Computed values

| formula | symmetry | system | theory | remark | result |
|---|---|---|---|---|---|
| amorphous Ga-Zn oxide (Ga:Zn = 1:1) | - | O atom (bonded to 1 Ga and 3 Zn; 3.39 Å from the defect) at an O vacancy (charge +2; the missing O was bonded to 1 Ga and 2 Zn; nearest metals Zn at 1.9 Å, Ga at 2.4 Å, Zn at 2.4 Å, Ga at 2.7 Å and Zn at 2.8 Å) | HSE06 on r2SCAN geometries | such values missed their lab check; a learned potential made the glass | ¹⁷O quadrupole coupling constant (C_Q) -3.74 MHz |
| amorphous In-Ga-Zn oxide (In:Ga:Zn = 2:1:2) | - | Zn atom (neighbours O at 1.92, 1.95 and 2.00 Å; H at 1.64 Å; nearest metal Zn at 2.73 Å; 1.64 Å from the defect) at an O vacancy holding one H (charge 0; as H on metal; the missing O was bonded to 1 In and 3 Zn; nearest metals Zn at 1.8 Å, Zn at 2.3 Å, Zn at 2.3 Å, In at 3.1 Å and Zn at 3.6 Å) | LAK on r2SCAN geometries | not checked against measurements; a learned potential made the glass; the isotropic part lacks core polarization; this form is never the stable one in HSE06 | isotropic HFCC of ⁶⁷Zn 26.7 MHz; principal value of A(⁶⁷Zn) with the smallest magnitude 24.2 MHz; ⁶⁷Zn HFC tensor principal value of intermediate magnitude 25.5 MHz; ⁶⁷Zn hyperfine coupling A_zz (largest-magnitude principal value) 30.2 MHz |
| hydrogen interstitial defect in a-Ga-Zn-O, Ga/Zn = 2/1 | - | structure 3, 168 atoms per cell, E_F = E_C, μ = ½E(H2) | DFT-HSE06 | a learned potential made the glass; not checked against measurements | ΔE_f(q = -1) at the lowest-energy site, with q = -1 limited to the hydride 0.22 eV |
| CaF2 | Fm-3m | interstitial Co | DFT-HSE06 | a lower state may be missing; a further charge may be stable; this method missed its lab check | lowest value of q among the stable charge states -3 e |